First-principles data

Q: What does r²SCAN with semicore states give for an O atom (bonded to 4 In at 2.06 to 2.20 Å) in amorphous In-Ga-Zn oxide (In:Ga:Zn = 3:2:1) (defect-free, quenched sample 6) (remark: such values missed their lab check; a learned potential made the glass)?
A: The C_Q(¹⁷O) is -1.03 MHz.

Task: estimate the HSE result for Os at the Sn position (Os$_\text{Sn}$) in rutile tin dioxide (charge +3, spin 1/2, about D2h symmetry, nucleus: Sn with 6 O at 2.03 to 2.18 Å, 3.24 Å from the atom with the most spin, mean of 2 alike).
Answer: ∫(ρ↑ − ρ↓) dV over the atom's Voronoi cell 0.019 electrons, atomic s spin population ρ$_s$ (PAW sphere) 0.011 electrons, PAW-sphere p spin population of the atom 0.012 electrons, d contribution to the site's PAW-sphere spin magnetisation 0.007 electrons and f component of the site's PAW-sphere spin magnetisation 0.001 electrons

Task: estimate the rev-vdW-DF2//r²SCAN+rVV10 result for the reaction Ga-O-H* + SiMe3(NMe2) → Ga-O-SiMe3* + HNMe2 (next cycle's ligand exchange; following O-H* + GaMe3 → O-GaMe2* + CH4 and then O-GaMe2* + H2O → O-GaMe(OH)* + CH4 and then O-GaMe(OH)* + H2O → O-Ga(OH)2* + CH4; the grafted Ga is bonded to one O and one OH of the surface) on (101)-oriented alpha-cristobalite SiO$_2$ with a silanol number of 4.9 OH/nm2 (all single silanols) (cell area 1.63 nm²) (remark: r2SCAN+rVV10 missed its lab check on barriers; a higher saddle may lie on the way; the barrier may be largely the molecule's release from another site; the starting surface has a lower form).
Answer: E(TS) − E(adsorbed reactants) 1.22 eV, TS energy relative to isolated reactants -0.11 eV and E$_a$,rev (from adsorbed products) 0.90 eV

Q: What does r²SCAN give for an Ag–Si defect pair (Ag$_\text{Zn}$–Si$_\text{Zn}$) in zinc oxide (charge +2, C1 symmetry, local vibrational mode: the highest of 4, mainly a stretch of O-Si) (remark: its lab check passed, but had no case like this)?
A: The harmonic wavenumber is 892 1/cm, the ω$_{harm}$ (defect ²⁸Si → ³⁰Si) is 880 1/cm and the harmonic frequency ω with an O atom 1.63 Å away from the defect's Si labeled as ¹⁸O instead of ¹⁶O is 866 1/cm.

Q: What does rev-vdW-DF2//r²SCAN+rVV10 give for the reaction O-InMe2* + H2O2 → O-InMe(OMe)* + H2O (oxidant's insertion; following O-H* + InMe3 → O-InMe2* + CH4; the grafted In is bonded to one O and one OH of the surface) on hydroxylated cubic bixbyite In$_2$O$_3$(111) with 3.4 bridging OH groups per nm² (1.78 nm² supercell) (remark: not checked against measurements)?
A: The pre-reaction adsorption energy, negative when bound is -1.30 eV and the reaction energy at the most stable site found, from separated reactants to separated products is -3.19 eV.

Task: estimate the r²SCAN result for a Ga atom (with a share of the trapped electrons; neighbours O at 1.91, 1.93 and 2.02 Å; nearest metal Ga at 2.40 Å; 1.63 Å from the defect) at an O vacancy holding one H (charge -1; as H on metal; the missing O was bonded to 3 Ga; nearest metals Ga at 1.6 Å, Ga at 1.9 Å, Ga at 2.1 Å, Ga at 3.2 Å and Ga at 3.4 Å) in glassy Ga$_2$O$_3$ (remark: a learned potential made the glass; metals trap two of the electrons).
Answer: number of s electrons gained within the atom's sphere on introducing the defect 0.18

Task: estimate the ωB97M-V without VV10//ωB97X-D3(BJ) result for gaseous Co(acac)(C4H6) (name: (acetylacetonato)(butadiene)cobalt) (remark: spin-contaminated).
Answer: permanent dipole moment (PDM) 1.15 D

Q: What does r²SCAN on r²SCAN+rVV10 geometries give for a C atom (in C2H6Si; bonded to 3 H and Si; one of 2 alike) of the adsorbed product of the step SiMe3* → SiMe2* + Me* (earlier: SiMe3(NMe2) dissociates at its bond to NMe2) on adsorbate-free Rh(111) (surface coverage 1.01 nm⁻²) (remark: the product may have lower forms)?
A: The ground-state q$_{Bader}$(C) is -0.69 e, the Bader charge on C in the core-hole state, including the charge of the hole is -1.37 e, the ΔN$_{Bader}$ of the adsorbate (core-hole state minus ground state, overestimates charge transfer) is 0.80 and the difference between the highest and lowest initial-state C 1s shifts of like atoms is 0.13 eV.

Q: What does HSE06 on r²SCAN geometries give for Zn2SnO4 (P4122) with Ce on 6.25% of the Zn sites (1.5×10²¹ cm⁻³) (periodic array of neutral dopants, site beside 4 O, at the undoped r2SCAN lattice, site symmetry 2, no spin-orbit coupling) (remark: this method missed its lab check)?
A: The calculated ΔE$_g$ (undoped host, same electron density, jellium background) is -0.165 eV, the upward shift of the absorption onset energy (pristine host, same electron density, uniform neutralising background) is 1.274 eV, the optical effective mass for the same electron doping modelled by a uniform neutralising background instead of dopants is 0.440 m_e and the intraband plasma frequency of the pure host at equal electron doping with a homogeneous neutralizing background is 2.20 eV.

Q: What does optB88-vdW//rev-vdW-DF2 give for cyclic CCCH$_2$CH$_2$CCCHCH adsorbed on the Ir(100) surface (remark: the same calculation in rev-vdW-DF2 missed its lab check)?
A: The ΔE$_f$ [CH$_4$(g)/H$_2$(g) reference] is 7.07 eV.

Task: estimate the DD-r²SCAN result for a Cu–Si defect pair (Cu$_\text{Ga}$–Si$_\text{Ga}$) in gallium arsenide (lowest-energy configuration for each charge state).
Answer: ΔV$_{rel}$ (q = -1, E$_F$ = E$_V$) -8.3 Å3, trace of the relaxation volume tensor for q = -1, E$_F$ at the CBM -26.6 Å3, minimum dE_f/dε over defect orientations for biaxial tensile strain in the (001) plane, q = -1, E$_F$ at the VBM 41 meV/%, maximum dE_f/dε over defect orientations for biaxial tensile strain in the (001) plane, q = -1, E$_F$ at the VBM 46 meV/%, rate of change of the formation energy with uniaxial-stress tensile strain along [110], q = -1, Fermi energy at the valence band edge, lowest value over orientations 20 meV/% and upper limit over orientations of the formation energy vs. tensile strain slope, uniaxial stress along [110], charge -1, Fermi energy at the valence band edge 23 meV/%

Q: What does GGA-PBEsol give for Fe hopping between interstitial positions in c-boron nitride (path: the lowest for long-range travel, charge 0) (remark: not checked against measurements)?
A: The activation barrier for hopping is 1.14 eV.

Q: What does PBE0-D3(BJ)//ωB97X-D3(BJ) give for the gas-phase ion-pair formation e⁻ + Sb(SiMe3)Cl2 → SbCl2⁻ + SiMe3⁺ + e⁻ (remark: not checked against measurements; a ground state's spin is unsure)?
A: The thermodynamic threshold energy at 0 K is 6.97 eV.

Q: What does binary-encounter-Bethe (BEB) theory on Hartree-Fock orbitals with an ωB97M-V threshold give for gaseous W(CO)4(NMe3) (name: tetracarbonyl(trimethylamine)tungsten) (remark: not checked against measurements)?
A: The Maxwellian-averaged ionization rate coefficient at an electron temperature of 2 eV is 1.6e-15 m³/s, the Maxwellian-averaged ionization rate coefficient at an electron temperature of 3 eV is 8.1e-15 m³/s, the Maxwellian-averaged ionization rate coefficient at an electron temperature of 5 eV is 3.8e-14 m³/s and the Maxwellian-averaged ionization rate coefficient at an electron temperature of 10 eV is 1.8e-13 m³/s.

Task: estimate the HSE06 ΔSCF on r²SCAN+rVV10 geometries result for a surface Hf atom (bonded to 3 O and 3 F, and to O of the adsorbate; 2.6 Å below the adsorbate-free surface's top heavy atom) beside intact adsorbed HCOOH on amorphous HfO$_2$ with 6.7 F atoms/nm² (surface coverage 0.84 nm⁻²) (remark: its lab check passed, but had no case like this; one small patch, and a learned potential made the glass; the surface is metastable, as it has a lower form; at best metastable, as a reacted form is lower; a bond of the surface opens; less sure for a transition metal in a compound).
Answer: Hf 4f7/2 binding energy shift relative to the substrate peak 0.68 eV

Q: What does r²SCAN with half a core hole give for an O atom (neighbours In at 2.11 Å (which has 5 O), In at 2.14 Å (5 O), In at 2.20 Å (5 O); 3.22 Å from the defect) at an O vacancy (charge +2; the missing O was bonded to 3 In; nearest metals In at 2.3 Å, In at 2.5 Å, In at 3.0 Å, In at 3.6 Å and In at 3.7 Å) in amorphous In-Zn oxide (In:Zn = 5:1) (1 eV broadening, energy scale calibrated to ZnO's measured peak) (remark: such values missed their lab check; a learned potential made the glass; includes a lasting rearrangement of the glass)?
A: The X-ray absorption peak energy E$_p$ (O K edge, 5th of 5 peaks) is 538.4 eV.